Simulation summary

We ran LDA (VWN) on Au6In [P4/mmm, No. 123] (on the lattice of Au6Ag) and found that its calculated bandgap energy is 0.00 eV. When Sn4AsI5 [C2/m, No. 12] is calculated with r2SCAN+SOC (remark: doubtful: it includes the strain energy of another functional's geometry), the enthalpy of formation is -0.47 eV atom⁻¹. When LaIrAl3 [I4mm, No. 107] (on the lattice of LaIrGa3) is calculated with PBEsol, the lowest Γ-point phonon frequency excluding acoustic modes (imaginary reported as negative) is 67.09 cm-1. When MgHg2ZnTe4 [I-42m, No. 121] is calculated with PET-OMat-S (machine-learned potential), the Hill-averaged shear modulus GH is 15.02 GPa, the Young's modulus (Voigt–Reuss–Hill average) is 39.54 GPa, the elastic constant C11 is 48.39 GPa, the elastic constant C12 is 30.28 GPa, the elastic constant C13 is 29.74 GPa and the elastic constant C33 is 45.99 GPa. We ran HSE06 on LuCo2Ge2 [Fmmm, No. 69] and found that its calculated bandgap energy is 0.00 eV. We ran PBEsol+D4 on MgCdS2 [P-4m2, No. 115] and found that its ⟨ε∞⟩ is 5.064, its orientationally averaged refractive index in the long-wavelength limit is 2.250 and its ne − no is -0.018. We ran HSE06 on Co7Cu [Fm-3m, No. 225] and found that its net magnetization is 1.78 Bohr magnetons per atom. When Ti2W [I4/mmm] is calculated with WC, the DOS near EF (about ±0.2 eV) is 1.708 states/eV per atom and the avg. Fermi velocity vF is 2.641 10⁵ m/s. When Y2In2AlN5 [R-3m] is calculated with r2SCAN, the lowest Γ-point phonon frequency excluding acoustic modes (imaginary reported as negative) is 77.66 cm-1. When TaIrCu4 [F-43m] is calculated with BLYP, the DOS near EF (about ±0.2 eV) is 0.249 states/eV per atom. We ran r2SCAN on InGaPSb [P21/m, No. 11] and found that its volume per atom is 23.3 A^3/atom. When Hf3ZrZn2N2 [Cm] is calculated with r2SCAN, the ρ_calc is 10.50 g/cm^3, the average nearest-neighbor distance is 2.383 Å, the unit-cell parameter a is 13.84 Å, the lattice parameter b is 3.236 Å, the unit-cell edge length c is 5.596 Å and the β (conventional cell) is 97.46 °. When Li2NbAsO6 [R-3, No. 148] is calculated with r2SCAN+D3(BJ)-ATM, the enthalpy of formation is -2.23 eV atom⁻¹. We ran LAK on W2Ti [Cmcm, No. 63] and found that its DOS near EF (about ±0.2 eV) is 0.827 states/eV per atom. When CoSi2 [I4/mcm, No. 140] is calculated with SevenNet-0 (machine-learned potential), the lowest Γ-point phonon frequency excluding acoustic modes (imaginary reported as negative) is -95.05 cm-1. When NaLiBe2As2 [P-3m1] is calculated with AM05, the Hill-averaged shear modulus GH is 35.67 GPa, the Young's modulus (Voigt–Reuss–Hill average) is 85.06 GPa, the elastic constant C11 is 171.5 GPa, the elastic constant C12 is 39.49 GPa and the elastic constant C13 is 13.71 GPa. When NaLi3Cl3Br [Pm-3m, No. 221] is calculated with PBEsol (remark: doubtful), the hole eff. mass (directional harmonic avg.) is 1.071 m₀. When Cd3Ag3Al2 [P-62m, No. 189] is calculated with LDA, the calculated bandgap energy is 0.00 eV. When MgCd3SeTe3 [Pmm2, No. 25] is calculated with SCAN (remark: doubtful: it includes the strain energy of another functional's geometry), the enthalpy of formation is -0.68 eV atom⁻¹. When θ-Al2O3 [C2/m] is calculated with PBEsol, the Hill-averaged shear modulus GH is 102.7 GPa, the Young's modulus (Voigt–Reuss–Hill average) is 261.7 GPa, the ω_max(Γ) of the simulation cell is 819.6 cm-1, the Poisson's ratio (Hill) is 0.275, the longitudinal sound speed in the polycrystalline material is 9.592 km s⁻¹ and the transverse sound velocity vt of the polycrystalline aggregate is 5.347 km s⁻¹. In the lab, Al2O3 (R-3c) shows a Poisson's ratio of 0.26 (FP alumina fiber). In the lab, Al2O3 (corundum, R-3c) shows a longitudinal speed of sound of 10.83 km/s (298 K, isotropic average from elastic moduli) and a transverse speed of sound of 6.12 km/s (slower of two shear branches). In the lab, Al2O3 (phase not stated) shows a shear modulus of 153 GPa (ceramic). In the lab, Al2O3 (rhombohedral, R-3c) shows a Young's modulus of 400 GPa (ceramic, 293 K). When NbVW [P4/nmm, No. 129] is calculated with r2SCAN, the volume per atom is 15.7 A^3/atom. When γ-P3N5 [Imm2, No. 44] is calculated with SCAN+rVV10, the calculated bandgap energy is 3.18 eV. In experiments on P3N5 (amorphous), the optical gap is 5.1 eV (film, approximate value). When Cd4SSeTe2 [Pmm2, No. 25] is calculated with r2SCAN, the DOS near EF (about ±0.2 eV) is 0.224 states/eV per atom. When Ti5Zn [P4/mmm, No. 123] is calculated with PBEsol, the lowest Γ-point phonon frequency excluding acoustic modes (imaginary reported as negative) is 98.25 cm-1, the phonon contribution to the basal-plane electrical resistivity at 300 K is 69.50 uOhm cm, the e-ph resistivity at 300 K (I ∥ c) is 96.02 uOhm cm, the e-ph coupling constant is 1.146 and the electron mean free path at 300 K is 1.544 nm.